First-principles data

Task: estimate the r2SCAN+rVV10 result for the (011) surface of Cs₂PdTe₂ (space group Immm).
Answer: surface energy 0.30 J/m²

Q: What does HSE06+D3 give for AgCuAl₂Te₄ (space group I4̄)?
A: The net magnetic moment is 0.00 μB per atom.

Q: What does r2SCAN give for Pb₂MgTeO₆ (space group R3)?
A: The density is 8.57 g/cm³, the energy above competing phases is 2 meV/atom and the cohesive energy is 4.28 eV/atom.

Q: What does r2SCAN give for ZrAsP (space group Pnma)?
A: The volume is 18.1 Å³ per atom.

Task: estimate the r2SCAN result for the (210) surface of B20 CoSi (nonmagnetic calculation).
Answer: surface energy 2.29 J/m²

Q: What does r2SCAN+rVV10 give for AuCd₄ (space group I4/m)?
A: The density is 10.95 g/cm³, the cohesive energy is 1.90 eV/atom and the states at Fermi level is 0.387 per eV per atom.

Q: What does r2SCAN+rVV10 give for the (101̄7) surface of AgAu₃Bi₂ (space group R3̄m)?
A: The work function is 4.43 eV.

Task: estimate the HSE06 result for CsSrDySe₃ (space group P2₁/c) (remark: 4f levels left out).
Answer: calculated least direct gap 2.98 eV and calculated band gap with spin-orbit coupling 2.85 eV